| crystal | symmetry | case | method | remark | result |
|---|---|---|---|---|---|
| Ga3NAs2 | No. 119 | - | r2SCANh | - | theoretical band-gap energy 0.38 eV |
| Hg4CdMgTe6 | No. 156 | +1.5% (0001) biaxial strain | WC | - | theoretical band-gap energy 0.00 eV |
| VMgO2 | No. 12 | - | DFT (r2SCAN) | - | cell volume per atom 9.6 Å3/atom |
| ordered Mo0.5W0.5S3 | No. 12 | - | PET-MAD-S 1.6 (machine-learned potential) | doubtful: the cell and its end members may not have kept one structure | alloy formation enthalpy from the Imma parent compounds MoS3 and WS3 -0.583 meV atom⁻¹ |
| Ga8PAs5Sb2 | No. 160 | - | DFT (PBEsol) | - | bulk elastic modulus 64 GPa |
| AlIn6As6Sb | No. 160 | P = 1 GPa | HISS+SOC | - | cell volume per atom 27.5 Å3/atom |
| Mg2GeSe4 | No. 227 | - | BLYP | - | cell volume per atom 25.1 Å3/atom |
| Ca2CoPtN2 | Pmmm | - | MACE-MPA-0 (machine-learned potential) | - | cell volume per atom 15.9 Å3/atom |